First-principles data

Formula	System	Theory	Remark	Relative change in lattice parameter c on relaxing the cell [%]	Eigenstrain perpendicular to the c axis [%]	Δa/a per unit doping concentration [Å^3]	Calculated change in Eg due only to the lattice strain from the dopants [eV]
substitutionally Zr-doped Zn2SnO4 (P4122) (12.5% of Zn sites, 3.1×10²¹ cm⁻³)	neutral dopants in a periodic cell, adjacent to 4 O, pure-host r2SCAN lattice, point group 1 at the site	r²SCAN	not checked against measurements; the host is distorted throughout the cell; another form is close in energy, and other methods may prefer it	2.311	0.643	3.88	-0.184